When HfRh3 [Pm-3m] is calculated with PW91, the density of electronic states g(E) within roughly 0.2 eV on either side of the Fermi level is 0.903 states/eV per atom and the Fermi-surface average of v_F is 4.230 10⁵ m/s.